First-principles data

A (110) slab of tetragonal AlIn3Pd4 [P4/mmm, tetragonal] (11.1 Å thick layer) was studied in SOGGA, where its work function equals 4.6 eV.
Within DFT (LDA), a (001) slab of monoclinic Ga2Au3Y [C2/m, monoclinic] (12.7 Å thick layer) is found to have a work function of 4.0 eV.